Within DFT (r2SCAN), F trapped at a vacancy in Ir (space group Fm-3m) (F next to 9 Ir) is found to have a d_min(F-Ir) of 2.28 Å and a distance from F to the nearest ideal Ir lattice site (vacant) of 0.65 Å.